Computed values

Q: What does DFT (r2SCAN) give for GeSi2 in P3m1?
A: The volume is 20.9 Å³ per atom.